{"compound": "hydroxylated (010) surface of β-Ga2O3 with OH densities of 5.8 nm⁻² (terminal) and 5.8 nm⁻² (bridging)", "system": "Ga atom (in C2H5Ga; bonded to C, and to 4 O of the surface) of the adsorbed product of the step O-H* + O-GaEt2* → (O)2GaEt* + C2H6 (earlier: GaEt3 binds at O-H and loses Et as C2H6), surface coverage 0.73 nm⁻²", "method": "PBEsol ΔSCF on r2SCAN+rVV10 geometries", "remark": "its lab check passed, but had no case like this; its calibration, in a metal, may not carry over; the product may have lower forms", "Ga 2p3/2 BE (vs. E_vac of the adsorbate-free surface, one-point calibration to experiment) [eV]": 1121.86}